Computed values

When a neutral vacancy on the F sublattice (VF) in trigonal PdLiRbF6 (space group P312) (27-site supercell) is calculated with DFT (PBEsol), the total spin moment per cell is 1 Bohr magnetons and the highest spin magnetic moment among all atomic sites is 0.527 Bohr magnetons.

We ran DFT-LDA on the (110) surface of tetragonal Pd2Sc3Mg (space group P4/mmm) (11.9-Å-thick slab) (remark: doubtful: it includes the strain energy of another functional's geometry) and found that its γ_surf is 1.31 J/m2.